At the DFT-HSE06 level, Br$_{\mathrm{O}}$ in m-HfO$_2$ (3-fold Hf-coordinated O site, mean distance 2.08 Å, total magnetic moment 1 μB for q = 0 and 0 μB for q = -1) (remark: such barriers missed their lab check, and real ones can be far lower) shows a classical thermal barrier for electron capture from the 1D configuration-coordinate model, starting charge state 0 of 0.06 eV and a Marcus barrier for electron capture in charge state 0 of 0.06 eV.